Simulation summary

| formula | space group | system | functional | remark | result |
|---|---|---|---|---|---|
| rhombohedral Mg<sub>3</sub>Pd<sub>4</sub>Sb | R-3m, no. 166 | As<sub>Sb</sub> center, 1 of 4 replaced | BEEF-vdW | doubtful: it includes the strain energy of another functional's geometry | substitution energy 0.4 eV |
| Nb4Mo3Rh | Pmmm | Sc substituting for Nb (next to 4 Mo and 4 Rh), 1 in 16 | DFT-HSE06 | - | density of states within about 0.4 eV of the Fermi energy 0.499 states/eV per atom |
| Pt5In | P-62m | Co substituting for Pt (next to 3 In and 9 Pt), 3.33% Co | PBEsol+DMFT | - | largest long-lived d-shell local moment in the paramagnetic state 1.781 μ_B; max. d-shell μ<sub>inst</sub> 1.935 μ_B |
| rhombohedral Cd<sub>4</sub>ZnSTe<sub>4</sub> (11-20) surface | R3m, no. 160 | 8.9 Å thick film | DFT-PBEsol | - | surface formation energy 0.2 J m-2 |
| infinite-layer CaCuO<sub>2</sub> | - | Ta<sub>Ca</sub> center, 1 of 8 replaced | SCAN+rVV10 | doubtful: it includes the strain energy of another functional's geometry | substitution energy 0.5 eV |
| monoclinic CoNi<sub>2</sub>Au<sub>3</sub>Sn<sub>6</sub> | C2/m, no. 12 | Pd<sub>Ni</sub> center, dopant: Pd, 25% | DFT (LDA) | - | density of states within about 0.4 eV of the Fermi energy 0.507 states/eV per atom |
| Y6GaSn2 | P-62m | (10-10) surface, 7.1 Å film | DFT-HSE06 | - | density of states within about 0.2 eV of the Fermi energy 0.861 states/eV per atom |
| CuBSe2 | Pna21 | (010) surface, 3.7 Å film | DFT-PBEsol | - | ionization potential 5.1 eV |
| rhombohedral indium sesquioxide | - | Cu<sub>In</sub> center, 1 of 12 replaced | DFT-HSE06 | - | substitution energy 4.0 eV |
| RhCoCuAl3 | C2 | Au substituting for Rh, 1 in 4 | rMS-RPBEl | doubtful: it includes the strain energy of another functional's geometry | substitution energy 1.6 eV |
| Cu2ZnGeTe4 | I-4 | - | SCAN+rVV10 | - | theoretical width of the largest electronic gap close to E<sub>F</sub> 0.207 eV; theoretical energy gap between occupied and unoccupied states 0.000 eV |
| Pt8Ag | I4/mmm | - | r2SCAN+D3(BJ) | - | density of states within about 0.4 eV of the Fermi energy 1.007 states/eV per atom |
| cubic Fe<sub>2</sub>CoGe | F-43m, no. 216 | Mg<sub>Co</sub> center, 1 of 8 replaced | DFT-PBEsol | - | a-axis lattice constant 5.665 Å; mean dopant-site bond length (CN = 8) 2.523 Å; lattice volume change on a per-atom basis 1.763 % |
| tetragonal Au<sub>3</sub>Ag | I4/mmm, no. 139 | - | DFT-HSE06 | doubtful: it includes the strain energy of another functional's geometry | formation energy from the elements 0.0 eV per atom |
| monoclinic CaZnF<sub>5</sub> | C2/c, no. 15 | Hg<sub>Zn</sub> center, 1 of 4 replaced | DFT-PBEsol | - | substitution energy 2.2 eV |
| tetragonal Cu<sub>2</sub>SiTe<sub>4</sub> | P-42m, no. 111 | Sb<sub>Cu</sub> center, 1 of 8 replaced | DFT (LDA) | - | density of states within about 0.4 eV of the Fermi energy 0.557 states/eV per atom |